First-principles data

When a complex of the nitrogen self-interstitial and a boron atom occupying an aluminum lattice site in 2H-aluminium nitride (charge +2, spin 1/2, about Cs symmetry, nucleus: N with 1 N at 1.40 Å and 3 Al at 1.90 to 2.09 Å, 1.4 Å from the atom with the most spin) is calculated with HSE, the ¹⁴N A-tensor eigenvalue of smallest magnitude is -5.85 MHz, the ¹⁴N A-tensor eigenvalue of intermediate magnitude is -6.38 MHz, the largest-magnitude principal component of the nitrogen-14 hyperfine interaction is 18.1 MHz and the core contribution to A_iso(¹⁴N) is -6.82 MHz.